Simulation summary

Q: What does PBEsol give for a neutral fluorine vacancy (site 3 of 3) in CsY2F7 (space group Cmmm) (40-atom simulation cell)?
A: The net spin magnetic moment per cell is 1 Bohr magnetons and the largest on-site spin moment is 0.066 Bohr magnetons.

Task: estimate the BEEF-vdW result for a (10-10)-oriented film of VNi3 (thickness ≈ 8 Å, Pd substituted for the outermost Ni).
Answer: average DOS within approximately ±0.2 eV of the Fermi level 0.783 states/eV per atom

Task: estimate the HSE12 result for a (100)-oriented film of Rb2NiSb2 (around 7 Å in thickness, indices relative to the ordered structure's axes, outermost Sb exchanged for As).
Answer: ionization potential (IP) 2.6 eV

Q: What does TM give for a nanosheet of In2SSe2 (space group C2/m) (1 layer thick) (remark: doubtful: it includes the strain energy of another functional's geometry)?
A: The E_form is -0.5 eV per atom.

Q: What does MACE-MPA-0 (machine-learned potential) give for La2Sb(101) (space group P4/nmm) (slab thickness = 12.3 Å)?
A: The specific surface energy is 0.8 J/m2.

Q: What does LDA give for YWN3 (space group Ama2)?
A: The calculated Eg^dir is 1.623 eV.

Task: estimate the PBEsol result for Fe2Ir (space group C2/m) (remark: doubtful: it relaxed to a cell whose proportions differ from the given one's by over 8%).
Answer: cell volume per atom 12 Å^3/atom

Q: What does HSE06 give for CsBr3(11-20) (space group R-3m) (slab thickness = 12.8 Å)?
A: The calculated VBM–CBM gap is 3.2 eV.

Q: What does PBEsol give for SrRh2Sn2 (space group P4/nmm)?
A: The incompressibility is 102 GPa.

Q: What does PBEsol give for a zirconium-for-hafnium substitution (14-fold site) in Hf3Ru4Al (space group R-3m) (1/12 substitution)?
A: The average DOS within approximately ±0.4 eV of the Fermi level is 0.408 states/eV per atom.

Q: What does r2SCAN+rVV10 give for a copper-for-chromium substitution in L12 CrPt3 (1/8 substitution) (remark: doubtful)?
A: The net spin magnetic moment per cell is 20.29 Bohr magnetons.

Q: What does r2SCAN give for Zr2Ni3 (space group Cmce)?
A: The cell volume per atom is 15 Å^3/atom.

Q: What does r2SCAN give for a bromine-for-oxygen substitution in VO2(R) (1/16 substitution)?
A: The spin polarization ratio near the Fermi energy is 98.45 %, the net spin magnetic moment per cell is 9 Bohr magnetons and the largest on-site spin moment is 1.109 Bohr magnetons.

Task: estimate the DD-RSH-CAM result for a boron-for-carbon substitution in K2NaAg3C6N6 (space group P-31m) (1/12 substitution).
Answer: calculated energy gap between occupied and unoccupied states 3.155 eV, net spin magnetic moment per cell 1 Bohr magnetons and largest on-site spin moment 0.102 Bohr magnetons

Q: What does PBEsol give for LaAuO (space group P4/nmm)?
A: The C44 is 7.77 GPa and the Poisson's ratio νH in the Hill approximation is 0.387.

Q: What does PBEsol give for ScGaSi2O7 (space group C2)?
A: The cell volume per atom is 11 Å^3/atom.